DFT results

HgCd$_2$F$_6$ [I4/mmm, #139] by r2SCAN meta-GGA -> theoretical density 7.41 g/cc, cohesive energy 3.07 eV per atom
BeB$_2$O$_4$ [I$\bar{4}$, #82], spin polarization neglected by r2SCAN meta-GGA -> theoretical density 3.25 g/cc, cohesive energy 6.58 eV per atom
IrO(OH) [Pmn2$_1$, #31] by r2SCAN meta-GGA -> theoretical density 11.07 g/cc, formation energy with respect to competing phases 114 meV/atom, cohesive energy 4.60 eV per atom
Li$_5$IO$_6$ [C2/m, #12] by GGA-PBE -> theoretical density 3.83 g/cc, formation energy with respect to competing phases -211 meV/atom, cohesive energy 3.87 eV per atom
Gd2Co7-type Y$_2$Ni$_7$ by r2SCAN meta-GGA -> theoretical density 7.86 g/cc, formation energy with respect to competing phases -5 meV/atom, cohesive energy 4.87 eV per atom, DOS at E$_F$ 0.76 per eV per atom
santite (KB$_5$O$_6$(OH)$_4$·2H$_2$O) by r2SCAN+rVV10 -> theoretical density 1.82 g/cc, cohesive energy 5.19 eV per atom [observed: density = 1.74 g/cm³ (santite, measured specific gravity)]
NaPb$_2$O$_4$ [Fd$\bar{3}$m, #227] by r2SCAN meta-GGA -> theoretical density 7.31 g/cc, formation energy with respect to competing phases 76 meV/atom, cohesive energy 3.75 eV per atom, DOS at E$_F$ 0.05 per eV per atom
Y2Pt2In [P4/mbm] by r2SCAN meta-GGA -> theoretical density 10.32 g/cc, DOS at E$_F$ 0.57 per eV per atom